Computed values

## (010)-oriented monoclinic As4 Sc8 Se3 surface (C2/m, #12)
r2SCAN results
γ_surf: 0.7 J/m^2